Compound, Case, Functional, Remark, Result
(011̄2) GaF₃ at the fivefold site, "ligand transfer F* + SiHCl(CH3)2 → Cl* + SiHF(CH3)2, which hands Cl to a top Ga atom (originally bonded to 5 F), 2.01 nm² supercell", ωB97M-V//r2SCAN+rVV10, not checked against measurements; the ligand ends on another atom, "E_rxn, isolated reactants to isolated products -0.64 eV; desorption energy of the volatile product 0.76 eV"
H scission step SiH₂OC(CF₃)(CHC(CF₃)(O))* → SiHOC(CF₃)(CHC(CF₃)(O))* + H* on the (111) facet of Ir, -, optB88-vdW//rev-vdW-DF2, not checked against measurements; a pose with a barely broken bond is lower, "energy change of the surface reaction, each species adsorbed on its own -0.91 eV"
the reaction Ti(C6H6)2* → Ti(cyclo[CCHCHCHCHCH])(C6H6)* + H* on Si-terminated C54-TiSi2(111) precovered with 15.4 Si per nm², 1.82 nm² cell, r2SCAN+rVV10//rev-vdW-DF2, this method puts whole depositions too far uphill; the surface itself rearranges; the layer rearranges into a lower form than its reference; the layer is metastable, "energy change of the surface reaction, each species adsorbed on its own -1.26 eV"
clean Ru(0001), "reaction Ru(EtCp)(NC4H4) → Ru(EtCp)* + NC4H4* (Ru(EtCp)(NC4H4) = (ethylcyclopentadienyl)(pyrrolyl)ruthenium), surface cell area 1.01 nm²", r2SCAN+rVV10, not checked against measurements, energy change of reaction from isolated reactants to adsorbed products -3.98 eV
clean W(110), "reaction [C2H3O2]* + Mo(MeCp)(CO)2(NO) → [C2H3O2]Mo(MeCp)(CO)(NO)* + CO (Mo(MeCp)(CO)2(NO) = dicarbonyl(methylcyclopentadienyl)(nitrosyl)molybdenum) at a full inhibitor layer of acetic acid (bound by AcOH → C2H3O2* + ½ H2; 7.4 per nm²), surface cell area 1.48 nm²", r2SCAN+rVV10, not checked against measurements, "energy change of reaction from isolated reactants to adsorbed products 0.83 eV; ΔE, separated reactants → separated products 0.85 eV"
amorphous SiO₂ with 4.1 OH/nm², "reaction O-H* + O-SiH2(NHtBu)* → (O)2SiH2* + tBuNH2 (later ligand exchange; following O-H* + SiH2(NHtBu)2 → O-SiH2(NHtBu)* + tBuNH2; the grafted Si is bonded to one O of the surface), 1.45 nm² supercell", r2SCAN+rVV10, not checked against measurements; may be largely strain; one patch of a glass that a learned potential made, reaction energy including product desorption 0.78 eV; energy change of reaction up to the adsorbed products 0.03 eV; desorption energy of the gas-phase product 0.75 eV
*Mo(NH)I₂ + *H → *Mo(NH)I + *HI over Mo/N-terminated β-phase Mo₂N(001), -, RPBE//rev-vdW-DF2, this method puts whole depositions too far uphill; the program warned about an electronic state, "energy change of the surface reaction, each species adsorbed on its own 1.65 eV"
reaction Mo(Cp)* → Mo* + (Cp)* on Mo(321), -, rev-vdW-DF2, this method puts whole depositions too far uphill, "energy change of the surface reaction, each species adsorbed on its own -0.15 eV"